Calculated properties

At the r²SCAN+rVV10 level, the etch step (*Ge)GeCl3 + Cl(g) → *Ge• + GeCl4(g) (Cl• breaking the last Ge-Ge back bond; once the site has reacted with 2 HCl) on Ge(111) with one H bonded to every outermost Ge atom (1.25 nm² supercell) (remark: not checked against measurements; its electronic state is in doubt; without the halogen atom's spin-orbit coupling) shows a reaction energy at infinite separation of both reactants and products of -1.98 eV and a reaction energy before product desorption, relative to the separated reactants of -2.35 eV.